DFT results

[r2SCAN+rVV10] clean Al(111), surface Al atom (bonded to 9 Al, and to O of the adsorbate; 0.2 Å above the adsorbate-free surface's top heavy atom) beside intact adsorbed H2O, coverage 0.91 × 10¹⁴ cm⁻²: shortest bond length Al-Al = 2.82 Å, longest bond length Al-Al = 2.98 Å, bond length Al-O (to the adsorbate) = 2.09 Å